- amorphous SiO2 surface model (OH coverage = 4.1 nm⁻²), band of the scissor of CH2 bonded to two C (mixed with the antisymmetric deformation of CH3 bonded to C; one mode per cell) at the reacting site before the step O-H* + O-Si(nPr)Cl2* → (O)2Si(nPr)Cl* + HCl (earlier: Si(nPr)Cl3 binds at O-H and loses Cl as HCl), cell area 1.5 nm²: GGA-PBEsol (remark: not checked against measurements; one small patch, and a learned potential made the glass; rough, from few k-points) infrared band strength per cell, summed over the two in-plane axes 1.4 km/mol
- Ge(100)-(2×1) surface made up of H–Ge–Ge–SH dimers with all SH groups on one side of the row, band of the Ge-H stretch of GeH bonded to three Ge (4 modes per cell) at the reacting site after the step S-H* + HfCl4 → S-HfCl3* + HCl, cell area 1.3 nm²: rev-vdW-DF2 (remark: not checked against measurements; the product may have lower forms) infrared band strength per cell for out-of-plane polarisation 21 km/mol